First-principles data

We ran r2SCAN+rVV10 on a free-standing (001) film of 6 cation layers cut from anatase (I41/amd) TiO2 (2×2 cell, with 3 H2O taken up on each face per 57 Å² cell) (remark: not checked against measurements) and found that its surface stress f along the 7.55 Å cell axis (f > 0 for tension) is 0.83 N/m, its surface stress component perpendicular to the 7.55 Å axis (positive in tension) is 1.26 N/m and its unsigned shear surface stress along the cell's 7.55 Å side is 0.00 N/m.